| Crystal | Space group | Method | DOS within ~0.2 eV of EF [states/eV per atom] |
|---|---|---|---|
| SnGe3C2 | P3m1 | r²SCAN | 0.108 |